DFT results

formula & symmetry & functional & modulus of rigidity [GPa] & Young's modulus [GPa] \\
\hline
CoNiPt & No. 44 & r²SCAN & 93 & 246 \\